Simulation summary

Q: What does HISS give for a C dangling bond (backed by three C, a C on a Si site of the top layer) with B in place of the C near the interface of SiO2 on the polar faces of 4H-SiC (model 4) (1.1 Å into the 4H-SiC from interface 1, the Si face, (0001), of 4H-SiC against SiO2) (remark: one site in one model; not checked against measurements)?
A: The passivation reaction energy (negative if exothermic) exchanging atoms with α-rhombohedral B and graphite (Fermi level at mid-gap of 4H-SiC) is -3.05 eV.